When GeSi2N4 [P21/m] is calculated with r2SCAN meta-GGA, the mean distance from the Ge site to its 4 nearest neighbours is 1.829 Å.